| Formula | Symmetry | Case | Theory | Remark | Result |
|---|---|---|---|---|---|
| BN | - | recoiling N atom, hexagonal BN structure, bonded to 3 B, 192-atom cell at 0 K, at r2SCAN+rVV10's lattice, kicked about 3° off [0001], 88° from pointing at a bonded neighbour, on a line that passes 0.2 Å from the B atom 3.2 Å ahead, one trajectory after a recoil of 32.6 eV | HSE06 on r2SCAN geometries | not checked against measurements | trajectory maximum of E_pot − E_pot(perfect crystal) 24.16 eV |
| WS₂ | - | W primary knock-on atom (PKA), 2H stacking, PKA with 6 bonded S, 150-atom cell, 0 K, lattice from r2SCAN+rVV10, launched along [-1 0.52 0.48 0.11] (36° from a bonded neighbour), path 0.9 Å from the W atom 3.0 Å in front, one trajectory with 35.7 eV recoil energy | RPBE on r2SCAN geometries | not checked against measurements | trajectory maximum of E_pot − E_pot(perfect crystal) 25.63 eV |
| AlF₃ | - | F primary knock-on atom (PKA), α-AlF₃, CN = 2 (Al), 176 atoms, 0 K, knock-on ~3° off a bond direction, heading into the bonded neighbour, 3° from the closest bond, θc = 124°, miss distance 0.1 Å to the Al atom 1.8 Å in front, one MD run with 56.3 eV PKA energy | PBEsol on r2SCAN geometries | not checked against measurements; the pseudopotentials are a few % off in the closest collision | trajectory maximum of E_pot − E_pot(perfect crystal) 35.48 eV |
| GaSb | F4̄3m | Ga primary knock-on atom (PKA), struck atom bonded to 4 Sb, 15.7 eV transferred, single event, 144 atoms per cell, 0 K, initial momentum along [-1 -0.72 0.65], 11° off the direction to a bonded atom, Sb lying 2.6 Å downrange at a lateral offset of 0.5 Å | r2SCAN molecular dynamics | the pseudopotentials are a few % off in the closest collision | PE at 6.44 fs, referenced to the perfect lattice 1.04 eV; PE at 8.21 fs, referenced to the perfect lattice 1.85 eV; PE at 11.93 fs, referenced to the perfect lattice 4.55 eV; PE at 19.01 fs, referenced to the perfect lattice 10.08 eV; PE at 28.6 fs, referenced to the perfect lattice 4.50 eV; PE at 40 fs, referenced to the perfect lattice 2.46 eV |
| ordered In₀.₅Ga₀.₅As | - | As primary knock-on atom (PKA), CuAu-type ordered zinc blende, 2 Ga + 2 In nearest neighbours, 144-atom supercell, 0 K, PKA along [1 -0.03 0.14], 47° from the nearest bond, impact parameter 1.8 Å to the Ga atom 4.5 Å ahead along the path, single trajectory at E_PKA = 11.9 eV | r2SCAN molecular dynamics | - | PE at 678.45 fs, referenced to the perfect lattice 8.19 eV |
| GaN | P6₃mc | Ga primary knock-on atom (PKA), wurtzite, PKA bonded to 4 N, 192-atom supercell at 0 K, recoil direction [0.91 -0.22 -0.69 -1], 48° from the direction to a bonded neighbor, impact parameter 0.9 Å with the N atom 4.5 Å ahead, single trajectory at a PKA energy of 29.7 eV | PBEsol on r2SCAN geometries | not checked against measurements | trajectory maximum of E_pot − E_pot(perfect crystal) 21.52 eV |
| ZnGaInO₄ | - | O primary knock-on atom (PKA), layered Ga/Zn-ordered phase, b < a < c, coordinated to 1 Ga + 3 In, 182 atoms, T = 0 K, direction about 3° from [100] at 62° to the closest bond, passing 0.9 Å from the In atom 3.9 Å along the path, one run at 14.3 eV recoil | DFT (r2SCAN) | not checked against measurements; may be off, as a trajectory didn't conserve energy well; may depend on the k-points and the cell's size | trajectory maximum of E_pot − E_pot(perfect crystal) 11.07 eV |
| SiC | P6₃mc | Si primary knock-on atom (PKA), 4H stacking, 192-atom box at 0 K, single recoil event with 42.8 eV transferred to an atom bound to 4 carbon atoms on one of the crystallographically distinct sites, knock-on direction tilted about 3° from [0001̄] and 68° from aiming at a bonded neighbour, with the C atom 3.1 Å ahead lying 0.2 Å off the recoil line | HSE06 on r2SCAN geometries | not checked against measurements | trajectory maximum of E_pot − E_pot(perfect crystal) 31.26 eV |
| Sb₂Te₃ | - | Sb primary knock-on atom (PKA), tetradymite, 140-atom cell, T = 0 K, lattice relaxed with r2SCAN+rVV10, knock-on atom with 6 Te neighbours, launched along [-1 0.39 0.61 0.14], 19° from pointing straight at a bonded neighbour, 1.0 Å miss distance from the Te atom 2.8 Å ahead, one MD trajectory, recoil energy 20.6 eV | DFT (r2SCAN) | not checked against measurements | trajectory maximum of E_pot − E_pot(perfect crystal) 14.88 eV |